Calculated properties

Calculations on CuKI<sub>2</sub> in I-42d with DFT (r2SCAN) yield a mean electron effective mass of 0.27 electron masses.
Calculations on Pb<sub>4</sub>Se<sub>2</sub>STe in Cmmm with LAK (remark: doubtful) yield a mean electron effective mass of 0.18 electron masses.
Calculations on ZrAl<sub>2</sub>MgO<sub>6</sub> in P-3m1 with DFT (PBEsol) (remark: doubtful) yield a mean electron effective mass of 3.77 electron masses.
Calculations on Mg4BrClI6 in Cm with rVV10 yield a mean electron effective mass of 0.28 electron masses.
Calculations on ZrNaKCl<sub>6</sub> in I-4 with DFT (LDA) yield a mean electron effective mass of 1.86 electron masses.
With DFT (r2SCAN), we obtain for Al<sub>2</sub>GaLuSe<sub>6</sub> in R3m a mean electron effective mass of 0.21 electron masses.
Calculations on AlGa<sub>2</sub>AsTe<sub>3</sub> in Cm with DFT (r2SCAN) yield a mean electron effective mass of 0.14 electron masses.
With DFT (PBEsol), we obtain for NaBiF6 in R-3 a mean electron effective mass of 1.28 electron masses.